Calculated properties

r2SCAN+U+rVV10 predicts that NiCuBr3Cl (#7) has a mean atomic volume of 23 Å³ per atom.
DFT-PBEsol gives NaCu2S2 (P-3m1) a logarithmic average phonon frequency ω_log of 13.8 meV and a product λ⟨ω²⟩ of EPC constant and mean square phonon frequency of 112 meV².
r2SCAN+rVV10 predicts that double perovskite CuBiCs2Cl6 (#225) has a mean atomic volume of 28 Å³ per atom.
DFT (r2SCAN) gives BeCu2O3 (#36) an E_f of -1.3 eV atom⁻¹.
DFT (r2SCAN) gives Pd4EuCa2As4 (#47) a mean atomic volume of 20 Å³ per atom.
DFT-PBE gives Ta5Ge3B (#193) (spin polarisation off) a rigidity modulus of 113 GPa and a Young modulus of 286 GPa.
DFT (r2SCAN) predicts that Pb8NbSe (#156) has an E_f of -0.1 eV atom⁻¹.
r2SCAN+U predicts that FeCsSiO4 (#173) has a mean atomic volume of 17 Å³ per atom.